Compound, Symmetry, Case, Method, Remark, Result
Y2PtAl, P4/mmm, "(110) surface, 12.5 Å film", DFT (LDA), doubtful: it includes the strain energy of another functional's geometry, surface energy 1.34 J/m2
trigonal bismuth trifluoride, -, "(0001) surface, 3.6 Å film", r²SCAN+SOC, -, surface energy 0.39 J/m2
MgMn2Cl6, C2/m, "free-standing 2D crystal, 1 layer", DFT (LDA), not the ground state, magnetic moment 1.11 μB per atom
Ge2SbTe4, P-1, "Cl(Te) defect (5-fold site), 1 in 20", PET-OMat-S (machine-learned potential), -, ΔE_sub -1.40 eV
GdAl2Si2, P-3m1, -, hybrid DFT (HSE06), -, density of states N(E) averaged over approximately EF ± 0.2 eV 0.276 states/eV per atom; electron spin polarization in an energy window around EF 18.81 %; maximum site-projected spin moment 7.131 μB
NiAgZn4, C2/m, -, DFT-PBEsol, -, density of states N(E) averaged over approximately EF ± 0.2 eV 0.305 states/eV per atom
CdZn4S4Se, I-4m2, -, MS-B86bl, doubtful: it includes the strain energy of another functional's geometry, formation enthalpy -0.66 eV atom⁻¹
willemite-II silicon nitride, I-43d, "neutral V(N) defect, 28-atom cell", WC, -, total magnetic moment per cell 1 μB; maximum site-projected spin moment 0.103 μB
Li2BaAs2, I4/mmm, -, hybrid DFT (HSE06), -, lattice parameter a 4.533 Å; lattice parameter c 10.65 Å; crystal density 4.569 g cm⁻³; mean NN distance 2.762 Å; smallest interatomic separation 2.516 Å
Rb4KH5, R-3m, "(11-20) surface, 4.1 Å film", DFT-PBEsol, -, calculated electronic band gap 2.37 eV
MnAl3, P42/mnm, "(100) surface, 15.5 Å film", hybrid DFT (HSE06), -, magnetic moment 0.56 μB per atom
strontium orthostannate, Cmce, "Ir(Sn) defect, 1 in 4", DFT (r2SCAN), -, calculated HOMO-LUMO gap 0.313 eV
Cu3NbS2Te2, Cmm2, "neutral Nb vacancy, 32-atom cell", Hartree-Fock, -, calculated HOMO-LUMO gap 3.671 eV
copper(II) tantalate, Imm2, -, DFT-PBEsol, -, average volume per atom 12.0 Å³ per atom
HfPt2S6, R-3, "free-standing 2D crystal, 1 layer", PET-OMAD-S+D3(BJ) (machine-learned potential), -, formation enthalpy -0.69 eV atom⁻¹
Sr11Ca, P4/mmm, "neutral Sr(i) defect, 24-atom cell", DFT (LDA), -, density of states N(E) averaged over approximately EF ± 0.4 eV 1.284 states/eV per atom